Calculated properties

Task: estimate the r2SCAN+rVV10 result for the reaction Al-O + HF → Al-F + H-O of one molecule with one Al-O bond in amorphous HfAl2O5 (at one 1.84 Å bond picked as typical, with the attacked Al bonded to 6 O, and the leaving O to 3 Al at angles of 98° and 105° to the bond) (remark: this method missed its lab check on reaction energies; a learned potential made the glass; other bonds change too; the search is unsure in glasses with a metal; the molecule splits at another bond first; the attacked bond doesn't fully break).
Answer: G(products) − G(reactants) at 25 °C with each gas at 1 bar 0.23 eV, G(products) − G(reactants) at 400 °C with each gas at 1 bar 0.83 eV and G(products) − G(reactants) at 900 °C with each gas at 1 bar 1.61 eV

Q: What does CCSD(T)//ωB97X-D3(BJ) give for the gas-phase ion-pair formation e⁻ + GaMe3 → GaMe2⁺ + CH3⁻ + e⁻ (remark: not checked against measurements)?
A: The thermochemical reaction threshold ΔE(0 K) is 9.17 eV.

Task: estimate the r2SCAN molecular dynamics result for one impact of a neutral 8 eV He atom on W(100) without adsorbates (incidence along the surface normal, impact parameters of 1.21 Å and 1.58 Å with respect to two first-layer W atoms, surface temperature 0 K, depth counted downward from the top host atom) (remark: one trajectory, not a mean).
Answer: distance between the projectile and the closest atom at time 24.3 fs 1.60 Å, distance between the projectile and the closest atom at time 28.8 fs 1.94 Å, distance between the projectile and the closest atom at time 32.7 fs 2.37 Å, distance between the projectile and the closest atom at time 36.3 fs 2.88 Å, distance between the projectile and the closest atom at time 43.4 fs 3.55 Å and distance between the projectile and the closest atom at time 47 fs 3.97 Å

Q: What does optB88-vdW//rev-vdW-DF2 give for CH3CH2CH on Al-terminated θ-CuAl2(001) (remark: the same calculation in rev-vdW-DF2 missed its lab check)?
A: The formation energy relative to CH4(g) and H2(g) is 1.46 eV.

Q: What does RPBE//rev-vdW-DF2 give for the SiH2N(CH3)2* fragmentation step giving N(CH3)2* + SiH2* on an Mo(321) slab?
A: The forward activation barrier from the adsorbed reactant is 0.31 eV.

Q: What does RPBE//rev-vdW-DF2 give for the (0001) surface plane of Ni2Al3 (space group P-3m1) (outer planes as cut: Al/Ni/Al/Al at depths of 0.0/0.7/1.7/3.2 Å, axes: 4.0 × 4.0 × 4.9 Å) (remark: not checked against measurements)?
A: The E_vac − E_F is 4.19 eV.

Task: estimate the r2SCAN result for the point defect C(i) in α-quartz SiO2 (charge -2, atom: O with 1 C at 1.45 Å and 1 Si at 1.72 Å, part of the defect).
Answer: ground-state partial charge on oxygen from Bader analysis -1.34 e and defect-induced change in the Bader charge on oxygen 0.28 e

Task: estimate the RPBE//r2SCAN+rVV10 result for the etch step *HfCl2 + *O + HF(g) + H2O(g) → *HfCl2-F + *O-H + H2O(g) (HF splitting its H-F bond over HfCl2 and O, with H2O as the proton's relay) on chlorinated m-HfO2(-111) with Cl coverages of 2.3 nm⁻² terminal and 6.9 nm⁻² bridging (at a site where one Hf atom starts bonded to O at 1.98, O at 2.03, O at 2.06, O at 2.17, O at 2.31, Cl at 2.42, Cl at 2.73 Å, 1.31 nm² cell) (remark: not checked against measurements; includes the strain of a crowded layer).
Answer: initial-state coadsorption energy E_coads for both molecules (negative values indicate binding) -0.26 eV, reaction energy ΔE = E(separated products) − E(separated reactants) 1.77 eV, ΔE_rxn (separated reactants → separated products, most favourable site found) -0.27 eV and reaction energy from the separated reactants to the adsorbed products, before desorption 1.75 eV

Q: What does ωB97X-D3(BJ) give for the gas-phase abstraction pathway from WBr5 + H to WBr4 + HBr?
A: The ΔS of reaction at 1 bar and 298 K is 35.3 J/(mol K) and the zero-point energy difference (products minus reactants) is 12.9 kJ/mol.

Task: estimate the RPBE//r2SCAN+rVV10 result for a neutral In atom on Ga's site in clean GaN(11-20) (1.14 nm² cell) (remark: r2SCAN+rVV10 missed its lab check).
Answer: segregation energy from the fifth atomic layer to the top atomic layer (negative if favourable) -0.41 eV, segregation energy from the fifth atomic layer to the second atomic layer (negative if favourable) -0.08 eV, total-energy difference E_3 − E_5 for segregation from the fifth to the third atomic layer -0.07 eV and segregation energy from the fifth atomic layer to the fourth atomic layer (negative if favourable) 0.02 eV

Q: What does r2SCAN+rVV10 give for the reaction 1/2 F2(g) → F(surface) on F-covered Al(110) at a coverage of 8.9 F atoms/nm², starting from the clean surface (0.90 nm² surface cell) (remark: this method missed its lab check; a rebuilt layer, which a real surface needn't reach)?
A: The average reaction energy from zero to this coverage is -4.78 eV and the mean ΔE_rxn from 6.7 nm⁻² up to this coverage is -4.71 eV.

Q: What does r2SCAN+rVV10 give for wurtzite GaN alloyed with Gd at 16.7% of the cation sites ((0001) film, -3% epitaxial strain, one Ga40Gd8N48 SQS supercell) (remark: this method missed its lab check)?
A: The ε_∞,⊥ is 5.76 and the ε_∞,∥ is 6.05.